{"compound": "SiGe (F-43m) with S on 1.56% of the Si sites (3.7×10²⁰ cm⁻³)", "system": "ordered alloy, periodic array of neutral dopants, at the undoped r2SCAN lattice, site symmetry -43m", "method": "DFT (r2SCAN)", "remark": "not checked against measurements; another form is close in energy, and other methods may prefer it", "mean S nearest-neighbour bond length [Å]": 2.528, "S off-center displacement [Å]": 0.00, "average first-nearest-neighbor (1NN) distance at the host site prior to substitution [Å]": 2.402, "⟨Δa/a⟩ expected on full cell relaxation [%]": 0.040, "relative change in lattice parameter per unit dopant concentration [Å³]": 1.11, "computed band gap change due to dopant-induced lattice strain alone [eV]": 0.002}